DFT results

r²SCAN+SOC gives InGa₃AsSb₃ in No. 160 a volume of 29 Å³/atom.
DFT (LDA) predicts that NbSn₂PtTe₈ in No. 10 (remark: doubtful: it relaxed to a cell whose proportions differ from the given one's by over 8%) has a volume of 28 Å³/atom.
MS2 predicts that GaAl₅SbAs₅ in No. 156 has a mean electron effective mass of 0.14 m_e.
rigid-ion Morse (force field) gives SnO₂ in No. 61 (biaxially strained by +1.5% in the (001) plane) an energy relative to the unstrained cell of 5.146 meV/atom and a mean in-plane stress, positive in tension of 4.815 GPa.
PET-MAD-S 1.6 (machine-learned potential) predicts that NaIn3P2Te2 in P-4m2 (remark: doubtful: the cell is unstable against strain in DFT) has a bulk modulus of 39 GPa.
DFT-PBEsol gives Rh2ZnMg in P4/mmm a lowest optical phonon at the zone centre (negative if imaginary) of 140.2 cm⁻¹, a resistivity from phonons at 300 K (in the basal plane) of 6.537 μΩ cm, a resistivity from phonons at 300 K (along c) of 7.946 μΩ cm, an electron-phonon coupling constant λ of 0.226 and an electrons' mean free path at 300 K of 12.94 nm.
DFT-PBEsol predicts that Sc4La3GaO12 in P-1 has a transverse speed of sound in a polycrystal of 3.021 km/s and an elastic Debye temperature of 424.2 K.
SevenNet-0 (machine-learned potential) predicts that TaTiCN in No. 187 has a lowest optical phonon at the zone centre (negative if imaginary) of 54.17 cm⁻¹.